Computed values

| Compound | Space group | Functional | Remark | Result |
|---|---|---|---|---|
| As3CuGe2 | Cc | r²SCAN+rVV10 | - | calculated E_g 0.0 eV |
| MgI2/MoS2 heterobilayer | - | r²SCAN+rVV10 | - | interlayer adhesion energy 12.4 meV/Å²; van der Waals gap 3.70 Å; interlayer dipole step -0.0990 eV |
| P-4m2 Si3Ge(112) [diamond structure (110)] on Pnma LaGaO3(001) | - | r²SCAN+rVV10 | - | W_sep 1.91 J/m²; shortest interfacial contact distance 1.75 Å; dipole potential step across the interface 2.16 eV |
| Ti2GaGe3 | Amm2 | r²SCAN | - | theoretical density 6.69 g cm⁻³; E_hull (compound itself excluded from the hull) 4 meV per atom; atomization energy per atom 4.43 eV atom⁻¹; DOS(E_F) 0.31 per eV per atom |
| ZrC(100) contact to ML WSi2N4 | - | r²SCAN+rVV10 with HSE06 band edges | this method failed a lab check: a barrier's change between two contacts, against spectra | electron Schottky barrier 0.733 eV; hole Schottky barrier 1.96 eV |
| MoO3/HfSSe heterobilayer | - | r²SCAN+rVV10 | unreliable, as it has next to no gap | interlayer adhesion energy 9.98 meV/Å²; van der Waals gap 3.00 Å |
| C2CaO4 | Pmna | r²SCAN+rVV10 | - | magnetic moment 0.0 μB per atom |
| film of tetragonal Ba2ZnN2(101) on cubic GaAs(111)A, coincidence cell 4 | - | r²SCAN+rVV10 | - | W_sep 1.32 J/m²; shortest interfacial contact distance 1.96 Å; dipole potential step across the interface -3.68 eV |
| film of cubic YPd3(111) on hexagonal Mg(0001) | - | r²SCAN+rVV10 | - | W_sep 2.47 J/m²; shortest interfacial contact distance 2.54 Å; junction contact potential 0.292 eV |
| film of hexagonal Mg(10-11) on tetragonal ScPO4(110), coincidence cell 2 | - | r²SCAN+rVV10 | - | shortest interfacial contact distance 2.02 Å; dipole potential step across the interface -0.0418 eV |
| Tl(0001) contact to ML GaS | - | r²SCAN+rVV10 | - | work per unit area to rigidly separate the interface 0.331 J/m²; equilibrium interlayer distance d_eq 3.18 Å; contact work function 3.62 eV; change in vacuum level upon adsorption of the 2D material 0.238 eV |
| film of cubic Nb3Ge(111) on rhombohedral CsICl2(0001), coincidence cell 2 | - | r²SCAN+rVV10 | - | shortest interfacial contact distance 2.52 Å; dipole potential step across the interface -1.60 eV |
| film of cubic Mg2Ge(110) on tetragonal CuGaS2(110), coincidence cell 2 | - | r²SCAN+rVV10 | - | W_sep 0.864 J/m²; shortest interfacial contact distance 2.39 Å; dipole potential step across the interface -1.03 eV |
| MoxW1−xS2 (x = 0.75)/WSeS heterobilayer | - | r²SCAN+rVV10 with HSE06 band edges | this method failed a lab check: barrier for holes | valence band offset of WSeS with respect to Mo0.75W0.25S2 0.234 eV |
| film of tetragonal Sn(110) on monoclinic Mg3P2O8(011) | - | r²SCAN+rVV10 | this method failed a lab check: work of separation | W_sep 0.348 J/m² |
| film of cubic NaBr(100) on cubic CsF(100) | - | r²SCAN+rVV10 | - | W_sep 0.280 J/m²; shortest interfacial contact distance 2.65 Å; dipole potential step across the interface 2.26 eV |
| film of L12 Ni3Si(110) on tetragonal TiAl3(112), coincidence cell 2 | - | r²SCAN+rVV10 | - | W_sep 4.50 J/m²; shortest interfacial contact distance 2.29 Å; junction contact potential -0.0726 eV |
| ordered Mg0.25Zn0.75Se | I-42m | r²SCAN | - | calculated E_g 2.2 eV |
| GaNSc3 | Pm-3m | r²SCAN | - | volume per atom 17 Å^3/atom |
| CuAu(101) on top of PbF2(111) | - | r²SCAN+rVV10 with HSE06 band edges | - | electron Schottky barrier 2.51 eV |
| film of orthorhombic Ag3Sn(100) on hexagonal Ru(0001), coincidence cell 2 | - | r²SCAN+rVV10 | - | W_sep 3.03 J/m²; shortest interfacial contact distance 2.66 Å; junction contact potential -0.601 eV |
| film of tetragonal Sn(101) on orthorhombic V3B4(001), coincidence cell 3 | - | r²SCAN+rVV10 | - | W_sep 3.21 J/m²; shortest interfacial contact distance 2.65 Å; junction contact potential 0.0227 eV |
| Fm-3m Rb2PtCl6(111) on P3121 Te(10-10) | - | r²SCAN+rVV10 | - | W_sep 0.239 J/m²; shortest interfacial contact distance 3.36 Å; dipole potential step across the interface 0.0127 eV |
| cubic SrSe(100) on tetragonal AlGaAs2(100) [zincblende (110)] | - | r²SCAN+rVV10 with HSE06 band edges | - | valence band offset of SrSe with respect to AlGaAs2 -0.850 eV; conduction band offset of SrSe with respect to AlGaAs2 0.340 eV |